## ordered RbBeBr₂.₅Cl₀.₅ [Cm]
HSE06 results
remark: doubtful: it includes the strain energy of another functional's geometry
energy of mixing from RbBeCl3 and RbBeBr3 in the Cmc21 structure: -0.480 meV/atom